DFT results

Calculations on YTi4Cu3O12 (#204) with HSE06 yield a largest single-site spin moment (m_max) of 0.547 μ_B. Experiment gives Ag (Fm-3m) a shear modulus of 30.3 GPa (fcc), a Young's modulus of 75.8 GPa (fcc, average), a C11 of 124 GPa (fcc, 298 K) and a C12 of 93.67 GPa (single crystal, 293 K, adiabatic). Calculations on Ag (Fm-3m) with RPBE yield an average DOS within approximately ±0.2 eV of the Fermi level of 0.278 states/eV per atom, a mean Fermi speed of 14.05 10⁵ m/s, an arithmetic mean of the Voigt and Reuss shear moduli of 20.67 GPa, a Young's modulus (Voigt–Reuss–Hill average) of 56.49 GPa, an elastic stiffness constant C11 of 81.39 GPa and an elastic stiffness constant C12 of 65.28 GPa.